Relaxed structures from a DFT study of these cases:
- C on O's site with added H near the interface of amorphous HfO2 on amorphous InGaZnO4
- C on O's site near the interface of amorphous HfO2 on amorphous InGaZnO4

They can include metastable forms and reference structures, such as a clean host or a free molecule. Learned potentials proposed many of the starting structures, and made any amorphous part.

A periodic cell (CGa20HHf40In20O159Zn20, charge +2, net moment 1 μB), relaxed in HSE06:
261
Lattice="11 0 0 0 11 0 0 0 26.3517" pbc="T T T"
O 7.951 1.163 0.08
O 6.087 8.478 0.16
In 1.757 9.389 0.274
O 4.369 5.796 0.443
O 5.267 0.125 0.473
Ga 0.852 4.39 0.72
O 3.461 8.342 0.697
O 10.374 5.638 0.796
Zn 5.261 2.063 1.004
In 9.635 2.136 0.976
O 0.232 7.986 1.158
O 7.73 9.872 1.542
Zn 6.963 7.49 1.612
O 7.201 5.453 1.671
In 4.912 9.619 1.838
In 1.915 1.107 1.884
In 9.729 9.481 1.933
O 0.761 10.331 1.898
O 0.749 2.878 1.975
O 1.836 5.426 2.004
Zn 7.314 0.645 2.159
O 3.66 2.24 2.195
Ga 9.034 5.556 2.164
In 3.658 6.653 2.207
O 6.592 2.432 2.424
O 8.758 7.46 2.361
O 9.266 3.737 2.602
Ga 0.702 6.85 2.553
O 3.268 10.582 2.729
O 9.252 0.986 2.79
O 5.355 7.781 2.817
Zn 2.973 3.862 2.897
Zn 6.233 4.236 2.896
O 2.046 7.902 3.183
O 4.56 4.918 3.484
Ga 1.782 9.733 3.54
O 5.889 10.861 3.469
O 10.483 5.974 3.641
Zn 4.32 1.054 3.694
In 0.109 3.885 3.791
Zn 8.254 2.525 3.883
O 10.232 9.259 4
O 1.215 0.655 4.106
In 10.212 0.323 4.65
O 1.996 4.029 4.594
O 7.631 5.927 4.632
In 9.066 7.557 4.603
In 5.774 7.073 4.754
Ga 6.82 10.311 4.934
O 3.692 6.745 5.005
O 7.218 8.568 5.046
O 6.878 3.187 5.118
O 10.131 2.706 5.176
O 2.442 9.651 5.295
O 8.227 0.496 5.381
O 3.82 1.838 5.416
In 3.679 4.711 5.58
In 2.098 0.636 6.05
Ga 7.258 4.737 5.998
Ga 3 8.081 5.997
Zn 5.556 2.062 6.12
O 5.956 0.009 6.427
O 5.59 5.466 6.399
O 9.74 7.499 6.633
O 0.019 10.683 6.561
O 4.7 8.406 6.796
Ga 10.605 3.11 6.91
Zn 0.206 8.786 6.873
O 1.682 7.544 7.108
Ga 7.851 0.889 7.17
O 1.02 1.952 7.427
O 0.001 4.819 7.46
O 8.304 4.816 7.516
Ga 4.804 10.072 7.522
O 3.193 4.404 7.673
O 9.293 2.129 7.824
O 6.614 2.155 7.768
Zn 1.712 5.761 7.814
Ga 9.638 6.092 7.779
Zn 5.482 6.9 7.761
O 3.118 10.791 7.793
O 8.518 10.611 8.327
In 10.501 0.479 8.512
Zn 2.359 2.732 8.504
O 7.145 7.181 8.736
O 0.539 9.603 9.01
In 7.912 3.368 9.075
O 5.723 10.252 9.112
O 4.152 2.5 9.32
Ga 4.425 4.401 9.338
O 4.489 6.296 9.315
In 7.563 9.066 9.293
Ga 2.34 10.064 9.328
Zn 5.69 1.275 9.374
O 10.008 6.741 9.574
O 1.804 6.053 9.729
O 3.586 8.794 9.8
O 6.226 4.377 10.008
Ga 10.799 8.383 10.237
O 1.429 2.931 10.288
O 7.3 1.823 10.393
Ga 3.087 7.145 10.517
O 2.401 0.339 10.618
O 10.222 1.024 10.554
O 9.193 3.94 10.64
In 6.279 6.431 10.579
Ga 1.542 4.647 10.816
O 9.138 9.115 10.782
Ga 4.869 9.637 10.925
Ga 9.572 5.663 11.046
O 3.447 4.42 11.075
O 6.395 8.538 11.145
O 1.331 8.073 11.209
O 5.412 0.391 11.309
In 3.221 2.224 11.317
In 8.452 0.408 11.377
Zn 0.77 0.429 11.561
Zn 6.53 2.895 11.936
O 8.045 6.327 11.89
O 4.38 6.612 11.942
O 0.151 5.038 11.991
C 5.012 1.288 12.202
In 10.079 2.992 12.368
O 3.967 9.358 12.509
O 0.154 9.968 12.646
Ga 4.052 4.894 12.842
In 8.356 8.409 12.755
O 8.265 2.007 12.929
Ga 0.952 8.349 13.017
O 5.834 4.284 13.11
Zn 5.173 7.982 13.147
O 7.986 10.431 13.113
H 5.017 0.933 13.237
O 0.593 1.71 13.159
O 2.939 3.318 13.298
O 10.242 7.45 13.294
O 1.872 6.667 13.493
Zn 7.122 5.752 13.658
O 9.702 4.33 13.981
Hf 0.054 5.787 14.124
O 6.853 7.682 14.066
Zn 10.77 10.963 14.141
Zn 3.318 9.894 14.19
Hf 2.198 2.003 14.636
Hf 7.803 0.936 14.671
O 4.17 5.513 14.689
O 1.677 8.825 14.797
O 4.366 8.321 15.003
O 3.58 0.539 15.072
O 6.084 2.078 15.314
Hf 2.839 6.981 15.265
O 9.39 0.03 15.438
O 7.113 4.961 15.427
Hf 5.28 3.952 15.514
O 6.485 10.547 15.617
O 0.988 0.273 15.675
O 8.889 2.401 15.745
O 0.82 2.767 15.805
O 1.459 5.543 15.763
O 10.006 6.098 15.833
O 3.416 3.026 16.004
Hf 8.921 4.383 16.048
Hf 5.937 8.609 16.25
Hf 5.077 0.666 16.53
Hf 10.449 1.412 16.732
Hf 1.043 9.588 16.831
O 7.602 7.827 16.953
O 2.221 7.766 17.111
O 10.597 8.175 17.256
O 5.466 4.32 17.434
Hf 0.398 6.314 17.398
Hf 1.91 3.448 17.464
O 10.775 4.208 17.484
O 4.856 9.842 17.498
O 5.079 7.295 17.616
O 10.458 10.6 17.846
O 8.24 4.693 17.905
O 2.329 10.307 18.122
O 5.827 1.418 18.19
Hf 6.695 6.069 18.217
O 0.976 1.881 18.335
O 9.305 1.943 18.346
Hf 8.876 8.759 18.256
O 1.999 5.264 18.477
O 3.364 2.486 18.553
Hf 3.529 8.543 18.83
O 7.889 10.441 18.77
Hf 5.183 3.254 19.241
Hf 9.823 3.774 19.252
O 10.539 6.111 19.284
O 8.008 7.22 19.33
Hf 2.588 0.865 19.637
Hf 9.718 0.431 19.664
O 1.665 7.917 19.688
O 5.792 5.324 19.777
Hf 6.503 0.519 20.021
O 9.89 8.953 20.035
O 6.907 2.595 20.253
Hf 1.374 5.878 20.34
O 3.418 10.039 20.315
O 0.64 0.095 20.488
O 4.645 1.397 20.462
O 8.619 4.768 20.466
O 4.299 7.629 20.482
O 0.477 4.093 20.636
O 9.866 2.217 20.711
O 4.143 3.906 20.853
Hf 9.222 6.66 20.923
O 8.252 0.323 21.106
Hf 0.655 9.12 21.075
O 2.282 1.99 21.348
O 6.112 10.011 21.447
Hf 4.659 5.817 21.587
O 0.143 7.045 21.722
Hf 0.44 2.373 21.909
Hf 7.573 3.701 21.852
O 2.546 6.026 21.95
O 8.006 7.863 21.956
Hf 4.245 9.292 22.138
Hf 4.137 2.411 22.343
O 6.483 5.312 22.316
O 2.143 8.779 22.462
Hf 7.974 9.813 22.466
O 10.14 9.585 22.616
O 4.071 0.253 22.82
O 8.891 5.538 22.799
O 6.193 2.526 22.916
O 5.087 7.488 23.007
O 8.807 2.896 23.248
O 4.132 4.362 23.243
Hf 1.594 7.069 23.437
O 0.593 0.911 23.458
O 0.478 3.509 23.54
Hf 7.248 6.79 23.588
O 8.562 0.137 24.077
O 7.227 8.838 24.147
O 3.257 2.141 24.291
Hf 9.716 4.486 24.366
Hf 10.452 10.481 24.431
O 0.126 6.115 24.515
O 3.967 9.319 24.506
O 6.16 0.391 24.586
Hf 7.382 2.048 24.579
O 2.976 6.441 24.695
Hf 4.162 0.274 24.853
O 5.887 5.967 24.906
O 0.697 8.706 24.898
Hf 1.232 2.118 25.01
Hf 3.982 4.441 25.196
O 8.567 6.45 25.176
Hf 4.59 7.529 25.345
O 8.171 3.748 25.492
O 5.529 3.171 25.779
Hf 10.218 7.338 25.835
Hf 7.312 10.109 25.826
O 10.712 3.346 25.929
O 9.351 9.28 25.903
O 10.875 0.82 25.968
O 2.236 3.767 26.004
O 2.427 0.432 26.127
Zn 6.768 4.84 26.25

A periodic cell (CGa20HHf40In20O159Zn20, charge +1), relaxed in HSE06:
261
Lattice="11 0 0 0 11 0 0 0 26.3517" pbc="T T T"
O 7.959 1.167 0.075
O 6.094 8.471 0.165
In 1.766 9.382 0.27
O 4.369 5.796 0.447
O 5.271 0.12 0.467
Ga 0.851 4.385 0.719
O 3.467 8.335 0.698
O 10.371 5.632 0.792
Zn 5.266 2.063 1.009
In 9.642 2.133 0.983
O 0.233 7.981 1.151
O 7.733 9.877 1.536
Zn 6.958 7.477 1.626
O 7.196 5.441 1.692
In 4.915 9.614 1.836
In 1.912 1.1 1.884
In 9.728 9.482 1.93
O 0.761 10.325 1.886
O 0.743 2.87 1.968
O 1.835 5.416 1.999
Zn 7.321 0.651 2.153
O 3.658 2.227 2.187
Ga 9.032 5.55 2.165
In 3.668 6.636 2.232
O 6.604 2.431 2.413
O 8.761 7.458 2.35
Ga 0.701 6.839 2.541
O 9.265 3.728 2.607
O 3.266 10.573 2.72
O 9.263 0.971 2.786
O 5.358 7.781 2.83
Zn 2.973 3.845 2.897
Zn 6.255 4.222 2.965
O 2.043 7.894 3.163
O 5.889 10.862 3.448
O 4.549 4.897 3.479
Ga 1.775 9.723 3.527
O 10.48 5.97 3.632
Zn 4.316 1.043 3.694
In 0.106 3.879 3.793
Zn 8.268 2.507 3.914
O 10.24 9.255 3.99
O 1.215 0.656 4.093
O 1.99 4.021 4.584
O 7.62 5.945 4.641
In 9.072 7.554 4.601
In 10.217 0.314 4.656
In 5.768 7.113 4.793
Ga 6.831 10.332 4.914
O 3.674 6.738 4.97
O 7.24 8.593 5.024
O 6.848 3.219 5.087
O 10.123 2.704 5.177
O 2.429 9.636 5.272
O 8.226 0.531 5.367
O 3.815 1.837 5.404
In 3.668 4.712 5.582
In 2.094 0.629 6.042
Ga 7.247 4.749 6.005
Ga 2.989 8.069 5.978
Zn 5.543 2.067 6.135
O 5.943 0.017 6.385
O 5.579 5.485 6.391
O 9.747 7.483 6.623
O 0.025 10.682 6.553
O 4.721 8.384 6.735
Ga 10.6 3.104 6.919
Zn 0.197 8.776 6.902
O 1.696 7.535 7.116
Ga 7.856 0.891 7.179
O 1.02 1.95 7.422
O 0.002 4.818 7.445
O 8.307 4.799 7.507
Ga 4.818 10.055 7.48
O 3.182 4.396 7.66
O 3.112 10.721 7.729
O 6.612 2.147 7.761
O 9.294 2.122 7.83
Zn 1.714 5.75 7.838
Ga 9.633 6.079 7.775
Zn 5.463 6.895 7.782
O 8.529 10.583 8.291
In 10.5 0.469 8.526
Zn 2.35 2.71 8.528
O 7.136 7.19 8.728
O 0.494 9.534 8.95
In 7.895 3.367 9.104
O 5.732 10.228 9.052
O 4.147 2.487 9.295
Ga 4.425 4.383 9.345
O 4.456 6.293 9.315
In 7.536 9.077 9.302
Ga 2.307 9.994 9.251
Zn 5.692 1.259 9.42
O 9.996 6.726 9.566
O 1.794 6.025 9.754
O 3.574 8.777 9.784
O 6.23 4.426 9.922
Ga 10.772 8.363 10.229
O 1.424 2.913 10.319
O 2.285 0.328 10.45
O 7.311 1.831 10.396
Ga 3.08 7.133 10.517
O 10.199 0.992 10.562
O 9.239 3.936 10.619
In 6.271 6.433 10.573
O 9.118 9.099 10.786
Ga 1.578 4.62 10.861
Ga 4.811 9.652 10.935
O 3.475 4.381 11.082
Ga 9.58 5.656 11.051
O 6.346 8.533 11.149
O 5.386 0.355 11.245
O 1.307 8.073 11.197
In 3.212 2.138 11.312
In 8.408 0.414 11.387
Zn 0.766 0.406 11.551
O 8.049 6.326 11.891
O 4.368 6.607 11.949
O 0.162 5.043 12.002
C 4.988 1.298 12.215
Zn 6.424 2.711 12.16
In 10.093 2.986 12.351
O 3.881 9.319 12.506
O 0.157 9.966 12.66
In 8.367 8.404 12.761
Ga 4.042 4.916 12.857
O 8.301 2.001 12.955
Ga 0.962 8.352 13.013
Zn 5.164 8.002 13.136
O 7.996 10.424 13.13
H 4.814 0.838 13.185
O 0.605 1.703 13.153
O 5.821 4.312 13.176
O 10.254 7.441 13.303
O 2.836 3.509 13.376
O 1.89 6.69 13.496
Zn 7.106 5.772 13.662
O 9.731 4.318 13.991
Hf 0.085 5.778 14.118
O 6.845 7.7 14.064
Zn 10.78 10.975 14.148
Zn 3.305 9.933 14.185
Hf 2.222 2.06 14.585
Hf 7.808 0.936 14.678
O 4.204 5.575 14.736
O 1.673 8.838 14.815
O 4.369 8.369 15.013
O 3.571 0.568 15.087
O 6.108 2.104 15.335
Hf 2.854 7.009 15.271
O 7.137 4.994 15.449
O 9.393 0.031 15.451
Hf 5.295 3.986 15.507
O 6.477 10.569 15.627
O 0.98 0.271 15.692
O 8.905 2.404 15.756
O 0.85 2.766 15.8
O 1.484 5.556 15.77
O 10.03 6.098 15.832
O 3.458 3.032 16.014
Hf 8.938 4.388 16.039
Hf 5.933 8.641 16.259
Hf 5.072 0.709 16.524
Hf 10.466 1.415 16.729
Hf 1.047 9.592 16.832
O 7.603 7.847 16.954
O 2.236 7.776 17.127
O 10.604 8.175 17.26
O 5.489 4.343 17.442
Hf 0.413 6.314 17.392
Hf 1.933 3.449 17.454
O 10.798 4.207 17.483
O 4.858 9.874 17.514
O 5.086 7.323 17.635
O 8.268 4.703 17.91
O 10.458 10.601 17.86
O 2.33 10.31 18.134
O 5.841 1.436 18.197
Hf 6.706 6.076 18.202
O 0.998 1.884 18.337
Hf 8.887 8.767 18.253
O 9.322 1.952 18.351
O 2.015 5.263 18.481
O 3.381 2.491 18.556
Hf 3.54 8.558 18.825
O 7.898 10.449 18.778
Hf 5.199 3.268 19.236
Hf 9.832 3.788 19.245
O 10.553 6.109 19.284
O 8.021 7.224 19.324
Hf 2.592 0.873 19.633
Hf 9.719 0.444 19.665
O 1.674 7.92 19.696
O 5.806 5.343 19.776
Hf 6.508 0.529 20.02
O 9.897 8.935 20.043
O 6.918 2.606 20.255
Hf 1.386 5.879 20.335
O 3.413 10.047 20.326
O 0.638 0.104 20.494
O 4.655 1.402 20.466
O 8.631 4.779 20.47
O 4.307 7.645 20.491
O 0.489 4.096 20.64
O 9.864 2.231 20.717
O 4.158 3.914 20.852
Hf 9.231 6.673 20.917
O 8.255 0.33 21.112
Hf 0.666 9.124 21.07
O 2.29 1.996 21.349
O 6.117 10.014 21.446
Hf 4.67 5.826 21.582
O 0.153 7.046 21.726
Hf 0.446 2.379 21.906
Hf 7.589 3.707 21.853
O 2.557 6.03 21.948
O 8.007 7.863 21.958
Hf 4.25 9.292 22.135
Hf 4.145 2.415 22.34
O 6.488 5.312 22.319
O 2.146 8.782 22.467
Hf 7.977 9.815 22.465
O 10.142 9.586 22.616
O 4.076 0.254 22.821
O 8.895 5.539 22.802
O 6.201 2.531 22.915
O 5.096 7.486 23.009
O 4.137 4.363 23.244
O 8.814 2.897 23.255
Hf 1.598 7.068 23.433
O 0.596 0.911 23.456
O 0.481 3.51 23.541
Hf 7.249 6.79 23.59
O 8.565 0.138 24.076
O 7.228 8.84 24.148
O 3.26 2.143 24.29
Hf 9.716 4.49 24.37
Hf 10.455 10.482 24.429
O 0.13 6.115 24.517
O 3.974 9.318 24.511
O 6.164 0.396 24.583
Hf 7.385 2.053 24.58
O 2.979 6.441 24.694
Hf 4.166 0.275 24.853
O 5.891 5.964 24.913
O 0.7 8.706 24.895
Hf 1.234 2.117 25.008
Hf 3.983 4.441 25.195
O 8.569 6.453 25.175
Hf 4.593 7.526 25.354
O 8.163 3.759 25.489
O 5.527 3.168 25.779
Hf 10.219 7.34 25.833
Hf 7.312 10.11 25.825
O 10.709 3.342 25.926
O 9.354 9.281 25.899
O 10.879 0.82 25.966
O 2.235 3.767 25.999
O 2.429 0.428 26.122
Zn 6.755 4.832 26.272

A periodic cell (CGa20HHf40In20O159Zn20, charge +1), relaxed in HSE06:
261
Lattice="11 0 0 0 11 0 0 0 26.3517" pbc="T T T"
O 7.884 1.073 0.05
O 6.05 8.414 0.137
In 1.718 9.331 0.248
O 4.35 5.729 0.421
O 5.191 0.086 0.452
Ga 0.865 4.337 0.717
O 3.432 8.29 0.654
O 10.378 5.6 0.836
In 9.536 2.151 0.906
Zn 5.241 2.021 1.013
O 0.198 7.963 1.136
O 7.68 9.808 1.519
Zn 6.955 7.477 1.622
O 7.176 5.421 1.709
In 4.864 9.573 1.815
In 1.892 1.058 1.903
In 9.704 9.504 1.897
O 0.747 10.297 1.863
O 0.771 2.851 1.979
O 1.835 5.375 1.993
Zn 7.292 0.602 2.116
O 3.654 2.173 2.206
Ga 9.01 5.518 2.19
In 3.645 6.596 2.195
O 8.764 7.439 2.33
O 6.624 2.419 2.361
Ga 0.671 6.792 2.499
O 9.255 3.686 2.598
O 9.256 0.92 2.703
O 5.33 7.75 2.804
O 3.235 10.495 2.769
Zn 2.971 3.795 2.927
Zn 6.223 4.191 2.975
O 2.021 7.842 3.123
O 5.869 10.843 3.417
O 4.524 4.897 3.485
Ga 1.711 9.65 3.544
O 10.467 5.935 3.627
Zn 4.27 0.97 3.718
In 0.113 3.857 3.774
Zn 8.235 2.469 3.866
O 10.262 9.266 3.947
O 1.232 0.624 4.085
In 10.224 0.331 4.611
O 1.993 3.995 4.613
O 7.625 5.955 4.607
In 9.08 7.569 4.559
In 5.761 7.106 4.762
Ga 6.824 10.333 4.882
O 6.827 3.23 5.04
O 3.663 6.761 5.01
O 7.239 8.595 4.992
O 10.157 2.684 5.169
O 8.217 0.566 5.287
O 2.234 9.519 5.349
O 3.8 1.748 5.431
In 3.634 4.76 5.61
Ga 7.267 4.751 5.967
In 2.072 0.586 6.072
Zn 5.536 2.069 6.121
Ga 2.998 8.044 6.09
O 5.957 0.033 6.354
O 5.599 5.489 6.37
O 9.854 7.508 6.527
O 0.008 10.726 6.52
O 4.745 8.417 6.739
Ga 10.661 3.112 6.898
Zn 0.304 8.808 6.852
Ga 7.901 0.924 7.109
O 1.77 7.517 7.314
O 0.086 4.817 7.446
O 8.386 4.818 7.425
O 1.059 1.955 7.457
Ga 4.842 10.092 7.484
O 6.669 2.172 7.716
O 3.228 4.423 7.705
Ga 9.719 6.1 7.661
Zn 5.55 6.922 7.738
O 9.332 2.144 7.796
O 3.111 10.671 7.764
Zn 1.736 5.743 8.092
O 8.57 10.611 8.207
In 10.527 0.487 8.507
Zn 2.363 2.793 8.546
O 7.218 7.243 8.661
O 0.553 9.597 8.895
O 5.785 10.282 9.022
In 7.973 3.368 9.057
O 4.231 2.434 9.22
In 7.566 9.144 9.236
Ga 4.54 4.369 9.293
O 4.542 6.309 9.264
Ga 2.357 9.974 9.339
Zn 5.79 1.236 9.383
O 10.15 6.77 9.431
O 6.349 4.475 9.805
O 3.664 8.806 9.933
O 1.916 5.908 10.042
Ga 10.795 8.437 10.147
O 7.337 1.87 10.422
O 1.592 2.937 10.38
O 10.215 0.987 10.533
O 9.36 3.926 10.534
In 6.399 6.469 10.518
Ga 3.24 7.089 10.483
O 2.323 0.269 10.581
O 9.17 9.178 10.733
Ga 9.762 5.657 10.871
O 3.798 4.29 11.053
O 6.495 8.588 11.094
Ga 4.896 9.582 11.142
In 3.365 2.041 11.178
O 1.286 8.224 11.155
O 5.418 0.332 11.297
Ga 1.817 4.511 11.267
In 8.455 0.463 11.431
Zn 0.761 0.582 11.62
O 8.236 6.334 11.671
O 4.512 6.687 11.893
O 0.162 5.083 12.07
Zn 6.454 2.72 12.189
C 5.064 1.274 12.285
In 9.972 3.138 12.417
In 8.348 8.417 12.602
Ga 4.21 5.042 12.753
O 4.103 9.258 12.773
O 0.251 10.142 12.799
O 8.264 2.042 13.012
Ga 1.009 8.485 12.97
O 0.614 2.003 13.051
H 4.838 0.807 13.239
O 2.58 4.014 13.168
O 5.937 4.371 13.193
O 8.09 10.466 13.207
O 10.291 7.61 13.378
O 1.872 6.871 13.516
Zn 5.255 7.879 13.482
Zn 7.574 5.644 13.568
O 7.039 7.491 13.845
O 9.432 4.613 13.913
Hf 0.08 5.922 14.082
Hf 2.188 2.336 14.309
Zn 10.38 10.597 14.322
Zn 3.443 10.05 14.353
O 4.309 5.876 14.589
Hf 7.684 0.994 14.772
O 1.786 8.941 14.901
O 3.39 0.812 15.004
O 6.115 2.426 15.281
Hf 2.87 7.172 15.303
Hf 5.415 4.354 15.409
O 4.472 8.564 15.405
O 7.202 5.218 15.57
O 0.727 0.179 15.677
O 8.968 2.451 15.683
O 0.916 2.758 15.722
O 1.552 5.627 15.739
O 9.122 10.998 15.67
O 3.557 3.245 15.77
O 6.092 10.909 15.79
O 10.097 6.095 15.869
Hf 8.977 4.428 16.107
Hf 4.807 1.458 16.455
Hf 10.47 1.418 16.739
Hf 5.846 9.076 16.821
Hf 1.07 9.611 16.865
O 7.471 8.012 16.968
O 2.229 7.741 17.191
O 10.639 8.172 17.211
Hf 1.969 3.457 17.348
O 10.797 4.154 17.439
O 5.436 4.412 17.411
Hf 0.487 6.324 17.407
O 5.009 7.432 17.843
O 8.241 4.688 17.941
O 10.508 10.608 17.933
O 5.94 1.531 18.084
O 2.482 10.305 18.06
O 3.524 2.311 18.158
Hf 6.661 6.12 18.184
Hf 8.947 8.735 18.226
O 1.076 1.907 18.281
O 9.329 1.957 18.353
O 2.026 5.178 18.485
O 5.124 9.93 18.521
O 7.902 10.391 18.631
Hf 3.496 8.497 18.99
Hf 5.241 3.261 19.193
Hf 9.807 3.798 19.256
O 10.538 6.027 19.256
O 8.048 7.187 19.258
Hf 2.568 0.83 19.579
Hf 9.595 0.438 19.668
O 1.606 7.819 19.695
Hf 6.295 0.264 19.796
O 5.784 5.349 19.759
O 9.924 8.86 20.026
O 6.821 2.55 20.23
O 4.525 1.288 20.314
Hf 1.344 5.789 20.359
O 0.501 0.178 20.516
O 8.609 4.767 20.5
O 2.953 9.963 20.513
O 0.455 3.999 20.612
O 4.214 7.622 20.637
O 9.697 2.229 20.775
O 4.123 3.839 20.777
Hf 9.218 6.672 20.918
O 8.065 0.198 20.982
Hf 0.721 9.149 21.063
O 2.256 1.98 21.274
O 5.966 9.91 21.444
Hf 4.641 5.735 21.612
O 0.133 6.972 21.721
Hf 7.55 3.585 21.796
Hf 0.389 2.244 21.856
O 7.925 7.818 21.911
O 2.514 5.931 21.959
Hf 4.151 9.224 22.231
Hf 4.1 2.336 22.301
O 6.475 5.218 22.303
Hf 7.871 9.774 22.429
O 2.056 8.69 22.56
O 10.084 9.561 22.559
O 4.012 0.226 22.809
O 8.9 5.555 22.832
O 6.127 2.451 22.883
O 5.055 7.392 23.065
O 4.111 4.291 23.198
O 8.686 2.874 23.308
O 0.592 0.819 23.426
Hf 1.523 6.962 23.442
O 0.388 3.399 23.496
Hf 7.23 6.716 23.574
O 8.501 0.069 24.03
O 7.196 8.758 24.128
O 3.229 2.108 24.259
Hf 9.665 4.42 24.374
Hf 10.39 10.417 24.386
O 3.954 9.273 24.472
O 6.11 0.319 24.559
Hf 7.261 2.025 24.607
O 0.08 6.029 24.558
O 2.948 6.358 24.68
Hf 4.114 0.242 24.85
O 5.871 5.861 24.896
O 0.626 8.63 24.891
Hf 1.184 2.062 24.982
Hf 3.972 4.373 25.166
O 8.508 6.359 25.219
Hf 4.571 7.448 25.322
O 8.196 3.641 25.621
O 5.529 3.077 25.73
Hf 7.274 10.04 25.795
O 10.794 0.795 25.906
O 10.723 3.322 25.923
Hf 10.165 7.279 25.853
O 9.301 9.229 25.882
O 2.232 3.703 25.977
O 2.374 0.388 26.102
Zn 6.791 4.82 26.276
